Compound; Method; Remark; Result
Ta2Se(001)/NiWO4(010) stack; r2SCAN+rVV10 with HSE06 band edges; this method failed a lab check: a barrier's change between two metals on one substrate; "n-type Schottky barrier height 1.04 eV; p-type Schottky barrier height 2.85 eV"
MgO(100) with a body-centered cubic W(100) overlayer; r2SCAN+rVV10; -; "minimum distance across the interface d_min 2.36 angstrom; interface dipole (ID) 2.52 eV"
hexagonal Si3N4(11-20)/CuInSe2(101) stack; r2SCAN+rVV10 with HSE06 band edges; -; "band offset VBM(Si3N4) − VBM(CuInSe2) -1.75 eV; band offset CBM(Si3N4) − CBM(CuInSe2) 3.30 eV"
Ge4As2Te7(0001) with a CaSO4(001) overlayer, fit 2; r2SCAN+rVV10; -; "work per unit area to separate the interface into two free surfaces 0.248 J m⁻²; minimum distance across the interface d_min 3.17 angstrom; interface dipole (ID) -0.0539 eV"
CaTe(100) with a ZrN(100) overlayer; r2SCAN+rVV10; this method failed a lab check: work of separation; work per unit area to separate the interface into two free surfaces 0.587 J m⁻²
CsCl(110)/As2S3(010) stack; r2SCAN+rVV10 with HSE06 band edges; -; "band offset VBM(CsCl) − VBM(As2S3) -0.732 eV; band offset CBM(CsCl) − CBM(As2S3) 3.15 eV"
LaN(100) with a CuAl2(211) overlayer; r2SCAN+rVV10; this method failed a lab check: work of separation; work per unit area to separate the interface into two free surfaces 1.75 J m⁻²
Fm-3m AcH2(110) on R-3m RbTbSe2(10-14), fit 2; r2SCAN+rVV10; -; "minimum distance across the interface d_min 2.39 angstrom; interface dipole (ID) -0.676 eV"
Si(100) with an orthorhombic CaSnO3(001) overlayer, fit 4; r2SCAN+rVV10; -; "work per unit area to separate the interface into two free surfaces 2.21 J m⁻²; minimum distance across the interface d_min 1.68 angstrom; interface dipole (ID) -1.20 eV"
SrAg5(10-10) with a ZrSi2(001) overlayer; r2SCAN+rVV10; -; "work per unit area to separate the interface into two free surfaces 1.76 J m⁻²; minimum distance across the interface d_min 2.41 angstrom; ΔΦ (ZrSi2 relative to SrAg5) 0.116 eV"
Ta2Se/ML WS2; r2SCAN+rVV10; -; "energy per unit area to separate the interface into unrelaxed slabs 0.346 J m⁻²; monolayer–substrate separation 3.30 angstrom; contact work function 3.76 eV; ΔE_vac on adding the sheet 0.315 eV"
Zn(0001)/C-terminated WC(0001); r2SCAN+rVV10; -; "reversible work per unit area to separate the interface into two free surfaces 2.72 J m⁻²; interfacial work of adhesion (bounded above by 2γ of the metal) 1.15 J m⁻²; Young contact angle θY 0 degrees; equilibrium interfacial distance d0 1.71 angstrom"